* Ca4Al6O12Te (space group I-43m), temperature: 300: Boltzmann equation in PBEsol ratio of the best direction's lattice thermal conductivity to the worst's at 300 K by the Boltzmann equation in PBEsol 1.00, mean width of the phonons, as a share of their frequency, at 300 K by the Boltzmann equation in PBEsol 2.98 %